DFT results

| Compound | Space group | Case | Theory | Remark | Result | experiment |
|---|---|---|---|---|---|---|
| NbNiCuAl | P4mm, no. 99 | - | PBE | - | resistivity times mean free path, ρλ (in the basal plane) 5.896 10⁻¹⁶ Ω m²; resistivity times mean free path, ρλ (along c) 10.35 10⁻¹⁶ Ω m² | - |
| Nd$_2$VCrO$_6$ | P4/mmm, no. 123 | - | PBE | - | volume 11.5 Å³/atom | - |
| CdSnSb$_2$ | R3m, no. 160 | - | PET-OMAD-S (machine-learned potential) | - | lowest optical phonon at the zone centre (negative if imaginary) 30.86 cm⁻¹ | - |
| Pb2FeB2O6 | P21/c | - | PBE+U | - | lattice constant a 5.723 Å; lattice constant b 9.193 Å; lattice constant c 6.380 Å; β of the conventional cell 115.5 ° | - |
| YInAl2N4 | P2/m | - | HSE03 | - | calculated smallest direct gap 2.472 eV | - |
| Hf$_2$ZrNiSi$_4$ | Pm, no. 6 | ε_[010] = +2%, uniaxial | optB88-vdW | - | density of states within about 0.2 eV of the Fermi level 0.508 states/eV per atom | - |
| YAg$_2$ | I4/mmm, no. 139 | +0.75% shear, axes [110] and [001] | PBE | without LO-TO splitting | highest zone-center phonon 164 cm-1 | - |
| Ca$_2$ScTaO$_6$ | P4/mmm, no. 123 | - | HSE03 | - | calculated smallest direct gap 3.127 eV | - |
| MgO | Fm-3m | - | PBEsol | - | Poisson's ratio (Hill average) 0.187; longitudinal speed of sound in a polycrystal 9.578 km/s; transverse speed of sound in a polycrystal 5.945 km/s; elastic Debye temperature 925.1 K | Poisson's ratio = 0.18 (cubic), longitudinal speed of sound = 9.71 km/s (rock salt, polycrystal), transverse speed of sound = 6.051 km/s (rock salt, 298 K, Hill average of single-crystal elastic constants, ultrasonic pulse), Debye temperature = 941 K |
| HfRuMoN3 | I4mm | - | PBE | - | density of states within about 0.2 eV of the Fermi level 0.726 states/eV per atom | - |
| Si$_6$GeC$_5$ | P31m, no. 157 | (0001) biaxial strain, ε$_∥$ = +2%, ε$_⊥$ = 0 | PBE | - | hole mass (harmonic mean over directions) 0.507 m_e; mean in-plane stress, positive in tension 8.621 GPa | - |
| Zr2Ti3N5 | C2/m | +2% uniaxial strain along [001] | r²SCAN | - | volume 10.7 Å³/atom | - |
| Ta$_3$WO$_8$ | Cmmm, no. 65 | - | PBEsol | - | calculated band gap 0.00 eV | - |
| Sc2InN3 | C2/m | +1.5% shear strain between [010] and [100] | RPBE | - | calculated smallest direct gap 0.831 eV | - |
| HfTiV$_2$N$_4$ | P2/m, no. 10 | +3% biaxial strain parallel to (001) | PBEsol | - | lattice constant a 5.282 Å; lattice constant b 3.095 Å; lattice constant c 5.104 Å; density 8.176 g/cm³; mean distance to the nearest neighbour 2.115 Å; shortest distance from V to its first shell of neighbours 2.090 Å | - |
| Ga$_2$SbBi | R3m, no. 160 | - | MACE-MPA-0 (machine-learned potential) | - | lowest optical phonon at the zone centre (negative if imaginary) 42.30 cm⁻¹ | - |